First-principles data

formula  space group  case  method  remark  result
FeSi-type chromium monogermanide  -  -1% (001) biaxial strain  DFT (PBEsol)  -  average volume per atom 12.8 Å³ per atom
hexagonal Au5Pt  P-62m  -  PET-OMat-S (machine-learned potential)  -  incompressibility 152 GPa
Ba2WTiO6  Fm-3m  -  DFT-LDA  -  E_f -3.24 eV/atom
C7H5NS5  P-1  -1.5% uniaxial strain along [100]  rVV10  -  average volume per atom 13.6 Å³ per atom
orthorhombic Au2Ag3  Immm  -  EAM (force field)  without LO-TO splitting  ω_max(Γ) 158 cm^-1
hexagonal potassium aluminate  P63/mmc  -  r2SCAN meta-GGA  -  directional harmonic mean hole mass ⟨1/mh*⟩⁻¹ 2.164 m0
orthorhombic Nb3P4  Immm  -  HSE06 hybrid DFT  -  E_f -0.34 eV/atom
monoclinic BaSrCaLaTe4  P2/m  -  DFT-LDA  -  E_f -1.70 eV/atom
trigonal LiNa2F6  P321  -  PBEsol+D3(BJ)  -  D(E) averaged from about 0.2 eV below to about 0.2 eV above EF 1.771 states/eV per atom
MgZn5Se2Te4  P3m1  -2.4% biaxial strain in the (0001) plane  DD-RSH-CAM  -  calculated bandgap 1.82 eV
tetragonal U2Cu4Sb5  I4/mmm  -  DFT (PBEsol)  -  density 9.984 g/cm³; mean nearest-neighbour distance 2.770 Å; a-axis length 4.296 Å; unit-cell edge length c 24.14 Å; average first-shell bond length around the Sb site 2.873 Å
orthorhombic In4BPAs4  Imm2  -  SevenNet-0 (machine-learned potential)  -  incompressibility 52 GPa